With r²SCAN+rVV10, we obtain for one nitrogen and one oxygen atom with their lattice sites swapped in C17H15CdNO6 in C2/c (charge: 0) a ΔE for site exchange of a nearby atom pair of 2.81 eV. With r²SCAN, we obtain for Bi and Ca on each other's sites in Ca2BiO2(AsO4) in Cmc21 (charge: 0) a ΔE for site exchange of a nearby atom pair of 0.85 eV.